Computed values

Compound & Symmetry & System & Functional & Remark & Result \\
\hline
pyrite-type palladium dinitride & Pa$\bar{3}$ & vanadium replacing Pd, 1 of 16 replaced & r²SCAN+D3(BJ) & doubtful: the moment doesn't fit the electron count, so bands are partly filled on this k-mesh & M$_{tot}$ per cell 2.482 μB; largest on-site spin moment 1.964 μB \\
ordered In$_{0.25}$Al$_{0.75}$P$_{0.5}$As$_{0.5}$ & P3m1 & - & PBEsol0 & - & calculated max. energy gap near E$_F$ 2.897 eV; calculated energy gap between occupied and unoccupied states 2.897 eV \\
orpiment (As2S3) & P21/c & Sb substituting for As (site 2 of 2), 1 in 16 & rVV10 & - & energy of substitution -0.21 eV \\
ordered ZnSe$_{0.5}$Te$_{0.5}$(110) surface & I$\bar{4}$2d & 10.4 Å slab & hybrid DFT (HSE06) & - & electron affinity 3.36 eV \\